Formula  Space group  Theory  Cell volume per atom [A^3/atom]
Co₄NiV₃Si₄  Pm  PBEsol  12